Simulation summary

Calculations on tetragonal ordered MnIn0.5Ga0.5 (P4/mmm, no. 123) with TM yield a ΔEf of -0.04 eV/atom.
Calculations on hexagonal CaLa2Zn6 intermetallic (P6/mmm, no. 191) with WC yield an electronic density of states near the Fermi level (within about 0.2 eV) of 0.840 states/eV per atom.
Calculations on triclinic C30H12O4 (P-1, no. 2) (at 2 GPa) with rVV10 yield a harmonic mean of the directional hole effective masses of 1.399 m₀.
With PBEsol, we obtain for rhombohedral ScGa2BN4 (R3m, no. 160) a CBM effective mass of 0.26 m₀.
Calculations on rhombohedral Pd3Cu2AgIn2 intermetallic (R3m, no. 160) (on the lattice of Pd3Au2AgIn2) with optPBE-vdW yield an electronic density of states near the Fermi level (within about 0.2 eV) of 0.392 states/eV per atom.
With HSE06, we obtain for cubic BaMg2La intermetallic (Fm-3m, no. 225) (on the lattice of CaMg2La) an electronic density of states near the Fermi level (within about 0.2 eV) of 0.706 states/eV per atom and a ⟨vF⟩ of 4.872 10⁵ m/s.
With HISS, we obtain for monoclinic antimony(V) chloride (P2_1/c, no. 14) (at 3 GPa) a calculated direct band gap of 3.546 eV and a harmonic mean of the directional hole effective masses of 2.058 m₀.
Calculations on trigonal ordered Cd0.5Zn0.5S (P3m1, no. 156) with HSE06@PBE yield a calculated energy gap of 2.31 eV.